First-principles data

* ordered In0.2Al0.8Sb [I-4], on the lattice of GaAl4Sb5: HSEsol calculated band-gap energy 1.66 eV
* HfZrSnTe6 [P3m1]: BEEF-vdW E_form -0.58 eV per atom
* Ag3VTe4 [P-43m]: PET-OMat-S (machine-learned potential) bulk elastic modulus 18 GPa
* Sr3Sc2O5S [P4/mmm], +2.25% biaxial strain in the (001) plane: HSE06+BSE n_BSE(589 nm) 2.277
* AgHg2InSe4 [I-42m]: GGA-PBEsol volume per atom 28.1 A^3/atom
* Cu2MnTiS2Se2 [Fmm2]: GGA-PBEsol (remark: not the ground state; without LO-TO splitting) top zone-centre optical mode 396 cm⁻¹
* SrAg2SnSi [I4mm]: GGA-PBEsol wavenumber of the lowest-lying optical phonon at the Brillouin zone centre (negative if imaginary) 47.39 cm⁻¹, ρph(300 K) in the ab plane 15.04 micro-ohm cm, c-axis electron-phonon resistivity at room temperature 8.844 micro-ohm cm, electron-phonon coupling constant λ 0.307, electron mean free path λ (300 K) 12.74 nm
* GaPV2O8 [C2/m]: r²SCAN net spin moment 0.17 μB per atom